First-principles data

Within r2SCAN on HSE06 geometries, a La substitutional on Hf next to a Sn substitutional on Hf in monoclinic HfO2 (charge 0, spin 1/2, about C1 symmetry, nucleus: Hf with 7 O at 2.00 to 2.34 Å, 2.17 Å from the atom with the most spin) (remark: the isotropic part lacks core polarization) is found to have an A_iso(¹⁷⁷Hf) of -20.2 MHz and an axial part (A∥ − A_iso)/2 of the ¹⁷⁷Hf hyperfine tensor of -0.80 MHz.